DFT results

* rutile SnO₂, Cr on the Sn site, charge 0, spin 1, about D2h symmetry: r2SCAN on HSE06 geometries total spin population on the Cr atoms 2.04 electrons, total spin population on the O atoms -0.07 electrons, total spin population on the Sn atoms 0.04 electrons